Simulation summary

1. La2MnGaO6 (space group P21/c): GGA-PBE D_calc 6.67 g/cm^3, energy above the convex hull of competing phases 36 meV per atom, atomisation energy per atom 5.99 eV/atom
2. SrSO4 (space group Cmcm): r²SCAN D_calc 3.50 g/cm^3, energy above the convex hull of competing phases 9 meV per atom, atomisation energy per atom 5.10 eV/atom; vs measured: SrSO4 (celestite, Pnma): density 3.972 g/cm³ (299 K, X-ray)
3. InVBr3 (space group Cmcm): r2SCAN+rVV10 D_calc 4.72 g/cm^3, atomisation energy per atom 3.44 eV/atom
4. Mn6RhGa (space group P4/mmm): r²SCAN D_calc 7.31 g/cm^3, energy above the convex hull of competing phases 33 meV per atom, atomisation energy per atom 3.67 eV/atom, N(EF) 0.54 per eV per atom
5. Cs2K2Ti3F12 (space group R-3m): r2SCAN+U D_calc 3.75 g/cm^3, energy above the convex hull of competing phases 192 meV per atom
6. BaZrSe3 (space group Cmc21): r2SCAN+rVV10 D_calc 5.47 g/cm^3, energy above the convex hull of competing phases 74 meV per atom, atomisation energy per atom 5.15 eV/atom
7. Rb2MoF6 (space group I4/mmm): GGA-PBE D_calc 3.54 g/cm^3, energy above the convex hull of competing phases -29 meV per atom, atomisation energy per atom 4.33 eV/atom
8. MgCo4Sn (space group F-43m): GGA-PBEsol D_calc 8.06 g/cm^3, N(EF) 1.58 per eV per atom
9. UFeSi2 (space group P21/m), ISPIN = 1: r²SCAN D_calc 9.40 g/cm^3, atomisation energy per atom 5.18 eV/atom, N(EF) 1.003 per eV per atom
10. PbCr2S4 (space group Fd-3m): r²SCAN D_calc 4.79 g/cm^3, atomisation energy per atom 3.92 eV/atom; vs measured: PbCr2S4 (hexagonal): density 4.756 g/cm³ (calculated from measured lattice parameters, X-ray density)
11. Sr(OH)Br (space group P213): r2SCAN+rVV10 D_calc 4.03 g/cm^3, energy above the convex hull of competing phases -55 meV per atom, atomisation energy per atom 4.38 eV/atom
12. Ba(NH2)2 (space group C2/m): r²SCAN D_calc 3.27 g/cm^3, energy above the convex hull of competing phases -74 meV per atom, atomisation energy per atom 3.59 eV/atom; vs measured: Ba(NH2)2 (Cc): density 3.38 g/cm³ (pycnometry)
13. copper germanide (space group Fm-3m): r²SCAN D_calc 8.78 g/cm^3, atomisation energy per atom 3.82 eV/atom, N(EF) 0.22 per eV per atom
14. K3CrTe2 (space group Ibam): r2SCAN+rVV10 D_calc 3.32 g/cm^3, atomisation energy per atom 2.76 eV/atom
15. Li4Mn3O8 (space group F222): r2SCAN+U D_calc 4.12 g/cm^3
16. MnFeAs2 (space group C2/m): r²SCAN D_calc 6.74 g/cm^3, energy above the convex hull of competing phases 46 meV per atom, atomisation energy per atom 3.64 eV/atom, N(EF) 0.59 per eV per atom
17. ordered Cs0.5Rb0.5I (space group R-3m): r²SCAN D_calc 3.58 g/cm^3, energy above the convex hull of competing phases 5 meV per atom, atomisation energy per atom 2.73 eV/atom
18. NaSb3O8 (space group P2): LDA D_calc 6.25 g/cm^3
19. ordered Cs0.5Li0.5Br (space group P4/nmm): r2SCAN+rVV10 D_calc 3.85 g/cm^3, energy above the convex hull of competing phases 1 meV per atom, atomisation energy per atom 3.24 eV/atom
20. (C2H8N)2(Br2)Br2 (space group Pmna): r2SCAN+D4 D_calc 2.20 g/cm^3, energy above the convex hull of competing phases 81 meV per atom
21. K2Pb2S3 (space group C2/c): r2SCAN+rVV10 D_calc 4.45 g/cm^3, atomisation energy per atom 3.43 eV/atom
22. Rb3Mg2HgBi3 (space group Cmme): r2SCAN+rVV10 D_calc 5.62 g/cm^3, energy above the convex hull of competing phases 38 meV per atom, atomisation energy per atom 2.11 eV/atom
23. MnF2 (space group Pbcn): r2SCAN+U D_calc 3.98 g/cm^3, energy above the convex hull of competing phases -225 meV per atom; vs measured: density 3.99 g/cm³ (orthorhombic high-pressure phase (II), X-ray density, X-ray diffraction)
24. LuPaRh2 (space group Pmn21): r²SCAN D_calc 12.26 g/cm^3, energy above the convex hull of competing phases 53 meV per atom, atomisation energy per atom 6.29 eV/atom, N(EF) 0.73 per eV per atom
25. ordered Mg2.5Zn0.5As2 (space group C2): r2SCAN+rVV10 D_calc 3.73 g/cm^3, energy above the convex hull of competing phases 84 meV per atom, atomisation energy per atom 2.91 eV/atom
26. CoPtRh2O6 (space group R3): r2SCAN+U D_calc 8.67 g/cm^3, energy above the convex hull of competing phases 89 meV per atom
27. Li2Pb2CuB4O10 (space group C2/c): r²SCAN D_calc 5.03 g/cm^3, energy above the convex hull of competing phases 7 meV per atom, atomisation energy per atom 5.59 eV/atom
28. BaAg2Si2 (space group I4/mmm), ISPIN = 1: r²SCAN D_calc 6.24 g/cm^3, atomisation energy per atom 3.69 eV/atom, N(EF) 0.354 per eV per atom
29. LiOsWO6 (space group R3): r2SCAN+rVV10 D_calc 8.06 g/cm^3, energy above the convex hull of competing phases 47 meV per atom, atomisation energy per atom 5.83 eV/atom
30. UAuSb2 (space group P4/nmm): r²SCAN D_calc 11.39 g/cm^3, energy above the convex hull of competing phases -3 meV per atom, atomisation energy per atom 3.99 eV/atom, N(EF) 0.50 per eV per atom
31. Ag5SbTe4 (space group Cmc21): GGA-PBE D_calc 6.87 g/cm^3, energy above the convex hull of competing phases 19 meV per atom, atomisation energy per atom 2.55 eV/atom, N(EF) 0.00 per eV per atom
32. LiNiBeSi (space group I4/mmm): r²SCAN D_calc 4.21 g/cm^3, energy above the convex hull of competing phases 171 meV per atom, atomisation energy per atom 3.89 eV/atom, N(EF) 0.23 per eV per atom